Compound & System & Functional & Remark & Result \\
\hline
hydroxylated ($\bar{1}$11) surface of monoclinic HfO$_2$ with terminal and bridging OH coverages of 2.3 and 2.3 nm⁻², respectively & reaction MoO2Cl2 → MoO2Cl* + Cl* at a full inhibitor layer of butanethiol (bound by BuSH + OH* → C4H9S* + H2O; 3.8 per nm²), in-plane cell area 1.31 nm², pressure of the gas 10 Pa & transition-state theory on optB88-vdW//r2SCAN+rVV10 & not checked against measurements; from a constrained structure, not a true saddle; the top may be a constrained point on the way into the layer; the top of the way in, as none of the reaction's own was located; with estimated vibrations & log10 of the rate constant of the reaction from the adsorbed state in s⁻¹ (400 °C) 7.7 \\
fluorine-terminated TiN(111) with fluorine on every site that the next nitrogen layer would occupy & MoO2Cl2 adsorbed, surface cell area 0.93 nm² & rev-vdW-DF2//r2SCAN+rVV10 & not checked against measurements; includes a rearrangement of the surface & molecular adsorption energy (negative if bound) -0.08 eV \\
amorphous MoO$_3$ with 4.1 × 10¹⁴ OH/cm² (model of Mo native oxide) & bis(ethylcyclopentadienyl)ruthenium adsorbed on a full inhibitor layer of pyridine (bound by pyridine → C5H4N* + H*; 2.0 per nm²), in-plane cell area 1.46 nm², pressure of the gas 10 Pa & transition-state theory on HSE06-D3(BJ)//r2SCAN+rVV10 & not checked against measurements; a structure isn't fully relaxed; one patch of a glass that a learned potential made; with estimated vibrations & log10 of the equilibrium fractional coverage by the intact molecule, ignoring reactions (250 °C) -6.7 \\
OH/H-terminated Si(100)-(2×1) (one of each per dimer, all OH on the same side of the dimer row) & reaction O-H* + RuCp2 → O-Ru(C5H5)* + CpH (RuCp2 = bis(cyclopentadienyl)ruthenium), surface cell area 1.18 nm² & HSE06-D3(BJ)//r2SCAN+rVV10 & r2SCAN+rVV10 missed its lab check on barriers & activation barrier (from the adsorbed state) 2.39 eV; transition-state energy (relative to the separated reactants) 1.51 eV \\
amorphous Si$_3$N$_4$ bearing 4.3 fluorine atoms and 4.3 NH groups per square nanometer & reaction Ru(EtCp)2 → Ru(EtCp)* + EtCp* (opening one of the surface's Si-N bonds; Ru(EtCp)2 = bis(ethylcyclopentadienyl)ruthenium), surface cell area 1.16 nm² & HSE06-D3(BJ)//r2SCAN+rVV10 & not checked against measurements; its edge-sharing tetrahedra may be unusually reactive; one patch of a glass that a learned potential made; the slab has a lower form & reaction energy (from the separated reactants to the adsorbed products) 1.78 eV \\
methylated a-SiO$_2$ slab modeling SiOCH, bearing 2.8 Si-CH$_3$ groups and 1.4 OH groups per nm² & H2 adsorbed on a full inhibitor layer of butyltrihydroxysilane (bound by Si(nBu)(OH)3 → SiC4H11O3* + H*; 2.8 per nm²), in-plane cell area 1.45 nm², pressure of the gas 10 Pa & transition-state theory on ωB97M-V//r2SCAN+rVV10 & r2SCAN+rVV10 missed its lab check on layers' densities and losses; one patch of a glass that a learned potential made; the slab may have a lower form & log10 of the equilibrium fractional coverage by the intact molecule, ignoring reactions (250 °C) -7.0 \\
non-crystalline RuO$_2$ skin on Ru(0001) carrying 3.8 OH groups per nm² (native oxide of ruthenium, modelled) & reaction HfCpCl3 → Hf(C5H5)Cl2* + Cl* (HfCpCl3 = trichloro(cyclopentadienyl)hafnium), surface cell area 1.57 nm² & RPBE//r2SCAN+rVV10 & not checked against measurements; its electronic state is in doubt; one patch of a glass that a learned potential made & reaction energy (from the separated reactants to the adsorbed products, with the surface annealed) -0.12 eV \\
hydroxylated monoclinic ZrO2(-111), with 4.5 bridging OH per nm², carrying the product of O-H* + MoCp2H2 → O-MoH2(C5H5)* + CpH & reaction MoH2(C5H5)* + H2 → MoH3(C5H5)* + H* (with that H on an atom that held the fragment), in-plane cell area 1.33 nm², pressure of the gas 10 Pa & transition-state theory on r2SCAN+rVV10 & not checked against measurements; a higher saddle may lie on the way; an unconfirmed saddle; from a constrained structure, not a true saddle & Arrhenius activation energy of the reaction from the adsorbed state (250 °C) 0.55 eV; log10 of the prefactor of the reaction from the adsorbed state in s⁻¹ (250 °C) 11.2; log10 of the rate constant of the reaction from the adsorbed state in s⁻¹ (250 °C) 5.9; log10 of the reverse rate constant in s⁻¹ (250 °C) 3.6; log10 of the forward rate per site in s⁻¹, ignoring the reverse reaction (250 °C) -1.9 \\
clean copper (111) surface & reaction Ru(EtCp)2 → C14H17Ru* + H* (by C-H scission; Ru(EtCp)2 = bis(ethylcyclopentadienyl)ruthenium) at a full inhibitor layer of butyltrihydroxysilane (bound by Si(nBu)(OH)3 → SiC4H11O3* + ½ H2; 5.4 per nm²), surface cell area 1.48 nm² & rev-vdW-DF2//r2SCAN+rVV10 & not checked against measurements; a surface atom is drawn up, over an unknown barrier; from a constrained structure, not a true saddle; the reference layer relaxed to a lower form & transition-state energy (relative to the separated reactants) 3.49 eV; activation barrier (from the adsorbed state) 3.94 eV; shift of the transition-state energy by the inhibitor (inhibited less uninhibited surface, each at its best site) 3.15 eV \\
(0001) facet of wurtzite-type ZnO bearing 5.6 bridging hydroxyl (OH) groups per square nanometer & MoCl5 adsorbed on a full inhibitor layer of aniline (bound by aniline + OH* → C6H6N* + H2O; 4.9 per nm²), surface cell area 1.44 nm² & transition-state theory on r2SCAN+rVV10 & not checked against measurements; the adsorbed precursor is ionized, so this holds only at about one per cell; the polar slab has an unscreened field; with estimated vibrations & Arrhenius activation energy of molecular desorption (400 °C) 0.84 eV; log10 of the prefactor of molecular desorption in s⁻¹ (400 °C) 16.5; log10 of the rate constant of molecular desorption in s⁻¹ (250 °C) 8.4; log10 of the rate constant of molecular desorption in s⁻¹ (400 °C) 10.3; log10 of the rate constant of molecular desorption in s⁻¹ (550 °C) 11.4 \\
bare W(110) & reaction Mo(C6H6)2 → C12H11Mo* + H* (by C-H scission) at a full inhibitor layer of aniline (bound by aniline → C6H6N* + ½ H2; 2.7 per nm²), 1.48 nm² cell & r2SCAN+rVV10 & not checked against measurements; the inhibitors move aside, over an unknown barrier & activation barrier (from the adsorbed state) 1.25 eV \\
clean ruthenium (0001) surface & reaction [C4H9S]* + HfCl4 → Cl* + [C4H9S]HfCl3 at a full inhibitor layer of butanethiol (bound by BuSH → C4H9S* + ½ H2; 5.7 per nm²), less one molecule per cell,, in-plane cell area 1.57 nm², pressure of the gas 10 Pa & transition-state theory on optB88-vdW//r2SCAN+rVV10 & not checked against measurements; from a constrained structure, not a true saddle; the top may be a constrained point on the way into the layer; with estimated vibrations & log10 of the rate constant of the reaction from the adsorbed state in s⁻¹ (250 °C) 0.5 \\
bare Ru(0001) against bare a-HfO$_2$ & initial uptake of bis(ethylcyclopentadienyl)ruthenium with no inhibitor, precursor pressure at the surface 10 Pa & transition-state theory on optB88-vdW//r2SCAN+rVV10 (no better than guessing on published processes) & r2SCAN+rVV10 missed its lab check on sticking probabilities; first steps on ideal surfaces, not a film's selectivity; one patch of a glass that a learned potential made; the limits are for a further step that takes 1 s or no time; this approach missed its lab check on selectivity; uptake on Ru(0001) may be too high; uptake on bare HfO2 may be too low & lower limit of log10 of the uptake rate on Ru(0001) over that on bare HfO2 (150 °C) 0.0; lower limit of log10 of the uptake rate on Ru(0001) over that on bare HfO2 (250 °C) 0.0; upper limit of log10 of the uptake rate on Ru(0001) over that on bare HfO2 (150 °C) 15.2; upper limit of log10 of the uptake rate on Ru(0001) over that on bare HfO2 (250 °C) 13.2 \\
clean molybdenum (110) surface & reaction Mo(CO)6 → Mo(CO)5* + CO* at a full inhibitor layer of butyltrihydroxysilane (bound by Si(nBu)(OH)3 → SiC4H11O3* + ½ H2; 5.2 per nm²), less one molecule per cell,, in-plane cell area 1.54 nm², pressure of the gas 10 Pa & transition-state theory on r2SCAN+rVV10 & not checked against measurements; from a constrained structure, not a true saddle; the final products' energy is unknown; the reference layer relaxed to a lower form; with estimated vibrations & log10 of the net rate per site in s⁻¹, ignoring competing reactions (150 °C) -48.0; log10 of the net rate per site in s⁻¹, ignoring competing reactions (250 °C) -39.5; log10 of the net rate per site in s⁻¹, ignoring competing reactions (350 °C) -33.7 \\
Cu2O(100) with 5.6 bridging OH per nm² (a model of copper's native oxide), carrying the product of O-H* + Ru(EtCp)(NC4H4) → O-Ru(EtCp)* + pyrrole & reaction Ru(EtCp)* + H2 → RuH* + EtCpH, 1.43 nm² cell & rev-vdW-DF2//r2SCAN+rVV10 & not checked against measurements; the precursor's own reaction is doubtful & reaction energy (from the separated reactants to the adsorbed products) 0.27 eV; reaction energy (from the separated reactants to the separated products) 2.81 eV; desorption energy of the gaseous product 2.54 eV \\
a-Ta$_2$O$_5$ with a surface OH coverage of 4.7 per nm² & reaction O-H* + SiMe3(NMe2) → O-SiMe3* + HNMe2 (SiMe3(NMe2) = (dimethylamino)trimethylsilane), in-plane cell area 1.27 nm², pressure of the gas 10 Pa & transition-state theory on r2SCAN+rVV10 & this method missed its lab check on sticking probabilities; a lower path may exist; one patch of a glass that a learned potential made; the slab has a lower form & log10 of the net rate per site in s⁻¹, ignoring competing reactions (150 °C) 4.0; log10 of the net rate per site in s⁻¹, ignoring competing reactions (250 °C) 2.8; log10 of the net rate per site in s⁻¹, ignoring competing reactions (350 °C) 1.9; log10 of the net rate per site in s⁻¹, ignoring competing reactions (450 °C) 1.2 \\
bare W-terminated (0001) surface of WC & HfCl4 adsorbed on a full inhibitor layer of aniline (bound by aniline → C6H6N* + ½ H2; 3.4 per nm²), less one molecule per cell,, surface cell area 0.88 nm² & r2SCAN+rVV10 & not checked against measurements; the layer has a lower form & molecular adsorption energy (negative if bound) -1.97 eV \\
distorted cubic TaN(100), bare & reaction Ru(EtCp)2 → C14H17Ru* + H* (by C-H scission, with the H going to the surface's N; Ru(EtCp)2 = bis(ethylcyclopentadienyl)ruthenium), in-plane cell area 1.54 nm², pressure of the gas 10 Pa & transition-state theory on rev-vdW-DF2//r2SCAN+rVV10 & this method missed its lab check on sticking probabilities; a structure isn't fully relaxed; its electronic state is in doubt; the ideal slab's distortion is peculiar to this cell; with estimated vibrations & log10 of the rate constant of the reaction from the adsorbed state in s⁻¹ (250 °C) 0.1 \\
unpassivated a-Al$_2$O$_3$ slab without adsorbates & reaction Ru(tmm)(CO)3 → Ru(tmm)(CO)2* + CO (Ru(tmm)(CO)3 = tricarbonyl(trimethylenemethane)ruthenium), surface cell area 1.11 nm² & r2SCAN+rVV10 & this method missed its lab check on barriers; one patch of a glass that a learned potential made & transition-state energy (relative to the separated reactants) 0.02 eV \\